Computed values

Task: estimate the PBEsol result for monoclinic Ti4Co7Ni in P2/m, monoclinic (under an applied pressure of 5 GPa).
Answer: minimum optical phonon frequency ω_min at the Γ point (imaginary modes negative) -52.26 1/cm